First-principles data

HISS+SOC gives YPt₂Ge₂ [P4/nmm] (P = 6 GPa) a calculated band gap of 0.00 eV.